{"compound": "CsKTe3", "space_group": "No. 36", "method": "MS2", "remark": "doubtful", "hole effective mass (harmonic mean over directions) [m_0]": 1.058}
{"compound": "MnPtFe10", "space_group": "No. 1", "method": "HSE12s", "remark": "doubtful: this method may have relaxed the cell to another structure than the given one", "DOS within ~0.4 eV of E_F [states/eV per atom]": 0.283, "near-E_F spin polarization [%]": -21.05, "largest atomic spin magnetic moment [Bohr magnetons]": 4.273}
{"compound": "Cs2NbSeCl5(100) surface", "space_group": "No. 107", "system": "7.3 Å thick layer", "method": "DFT (LDA)", "remark": "doubtful: it includes the strain energy of another functional's geometry", "surface formation energy [J/m2]": 0.12}
{"compound": "Hf2PtS3Se3", "system": "neutral Vac_S center (site 1 of 3) in a sheet, periodic cell with 27 atoms", "method": "HISS+SOC", "ionisation energy [eV]": 6.39}
{"compound": "SrRuPF(100) surface", "space_group": "No. 129", "system": "4.0 Å thick layer", "method": "PBEsol+DMFT", "largest lasting magnetic moment of any d shell in the paramagnetic regime [Bohr magnetons]": 0.174, "maximum equal-time d-shell moment [Bohr magnetons]": 1.429}
{"compound": "RhPt2Cu2Ni3", "space_group": "No. 12", "method": "r2SCAN+rVV10", "E_form [eV/atom]": -0.04}
{"compound": "Sc4RhGa3", "space_group": "P4/mmm", "method": "hybrid DFT (HSE06)", "remark": "doubtful: it includes the strain energy of another functional's geometry", "E_form [eV/atom]": -0.80}
{"compound": "TiCoGa2(001) surface", "space_group": "No. 63", "system": "12.3 Å thick layer", "method": "DFT (r2SCAN)", "DOS within ~0.2 eV of E_F [states/eV per atom]": 0.400}
{"compound": "Ru3Rh3Co(11-20) surface", "space_group": "No. 160", "system": "5.3 Å thick layer", "method": "DFT (PBEsol)", "net magnetization [μ_B/atom]": 0.36}
{"compound": "TaNi8", "space_group": "No. 139", "system": "Co_Ni center (next to 11 Ni and 1 Ta), 1-in-24 replacement", "method": "PET-OMat-S (machine-learned potential)", "energy of substitution [eV]": 0.23}
{"compound": "K5CoSeO2", "space_group": "No. 123", "system": "Sb_Se center, 1-in-4 replacement", "method": "hybrid DFT (HSE06)", "remark": "doubtful: it includes the strain energy of another functional's geometry", "energy of substitution [eV]": 2.90}
{"compound": "AuTeH", "space_group": "P-1", "system": "I substituting for Te, 1 in 12", "method": "optPBE-vdW", "remark": "doubtful: it includes the strain energy of another functional's geometry", "energy of substitution [eV]": 0.07}
{"compound": "HgN2", "space_group": "No. 12", "method": "DFT (PBEsol)", "lowest zone-centre optic mode frequency (negative when imaginary) [cm⁻¹]": -25.71}
{"compound": "Sr2PtSn6(0001) surface", "space_group": "No. 164", "system": "6.0 Å thick layer", "method": "DFT (PBEsol)", "remark": "doubtful", "DOS within ~0.2 eV of E_F [states/eV per atom]": 0.649}
{"compound": "Na2TiTeO6", "space_group": "No. 148", "system": "neutral Ti_Te center, 40-atom supercell, referenced to the pure elements", "method": "r2SCAN+rVV10", "E_f [eV]": -2.93}
{"compound": "CoPtNi2Si5(11-20) surface", "space_group": "No. 156", "system": "3.7 Å thick layer", "method": "DFT (PBEsol)", "net magnetization [μ_B/atom]": 0.13}
{"compound": "Sc2Ni3SnGe", "space_group": "No. 6", "method": "DFT (r2SCAN)", "DOS within ~0.4 eV of E_F [states/eV per atom]": 0.620, "energy relative to the composition-weighted average of Sc2Ni3Sn2 and Sc2Ni3Ge2 in their R3m forms [meV per atom]": 12.97}
{"compound": "HfCu2(10-11) surface", "space_group": "No. 191", "system": "15.6 Å thick layer", "method": "optB86b-vdW", "electron work function [eV]": 4.37}
{"compound": "HfTiS2Se2", "space_group": "P2/m", "system": "neutral Se-on-S antisite, 24-atom cell, from the pure elements", "method": "DFT (LDA)", "remark": "doubtful: it includes the strain energy of another functional's geometry", "E_f [eV]": 0.59}
{"compound": "orthorhombic BaSiO3", "system": "Ga_Si center, 1-in-8 replacement", "method": "hybrid DFT (HSE06)", "theoretical widest gap in the density of states around E_F [eV]": 4.244, "theoretical occupied-unoccupied gap [eV]": 1.702, "total spin magnetic moment of the cell [Bohr magnetons]": 1, "largest atomic spin magnetic moment [Bohr magnetons]": 0.778}
{"compound": "Ti2Ni2Ga", "space_group": "P4/mbm", "system": "(100) surface, 10.0 Å film", "method": "DFT (PBEsol)", "electron work function [eV]": 3.81}
{"compound": "Zr2ZnN", "space_group": "No. 166", "method": "DFT (PBEsol)", "theoretical E_g [eV]": 0.00}
{"compound": "TaNb3V2C3", "space_group": "No. 156", "system": "neutral Va_C center (next to 3 Ta and 3 V), periodic cell with 36 atoms", "method": "r2SCAN+rVV10+SOC", "DOS within ~0.4 eV of E_F [states/eV per atom]": 0.587}
{"compound": "MnGa2O4", "space_group": "No. 12", "method": "hybrid DFT (HSE06)", "remark": "not the ground state", "a-axis length [Å]": 11.15, "cell parameter along the b axis [Å]": 2.996, "cell length c [Å]": 4.991, "D_calc [g/cm^3]": 5.685, "mean distance to the closest neighbouring atom [Å]": 1.936, "conventional unit cell angle β [degrees]": 115.2}